Simulation summary

| Formula | Symmetry | Theory | Density [g/cm3] | Signed distance to the hull of all other phases (positive above) [meV atom⁻¹] | Energy of cohesion [eV atom⁻¹] |
|---|---|---|---|---|---|
| NiGaSbS4 | R-3m | r2SCAN+rVV10 | 4.42 | 53 | 3.80 |